We ran GGA-PBEsol on a neutral vacant germanium site (site 5 of 6) in trigonal ordered Ge0.75Si0.25 [P3m1, trigonal] (32-atom cell, Si-rich) and found that its formation energy is 2.1 eV.
We ran r²SCAN on a carbon substitutional on nitrogen (next to 4 Sc and 2 Y) in monoclinic Sc4YN5 [C2/m, monoclinic] (10% C) and found that its lattice constant a is 10.79 Å, its lattice constant b is 3.252 Å, its lattice constant c is 7.994 Å, its mean distance from the doped site to its 6 nearest neighbours is 2.339 Å and its change in volume per atom is 1.220 %.